monoclinic LiCdInSe3 [Cm, no. 8], phosphorus on the selenium site (next to 1 Cd, 2 In and 1 Li), site fraction 1/18 | HSE | calculated largest gap near EF 1.859 eV | calculated E_gap (HOMO-LUMO) 0.000 eV
TiRh4Zn2Al [P4/mmm], V substituting for Ti, 1 in 4 | r²SCAN | density of states N(E) averaged over approximately EF ± 0.4 eV 0.240 states/eV per atom
A15 V3Ni, cadmium on the nickel site, site fraction 1/8 | r2SCAN-L (remark: doubtful: it includes the strain energy of another functional's geometry) | energy of substitution 2.33 eV
PtPd4Cu3 [Pmma], neutral Cu-on-Pt antisite, 32-atom cell | HSEsol | density of states N(E) averaged over approximately EF ± 0.4 eV 0.426 states/eV per atom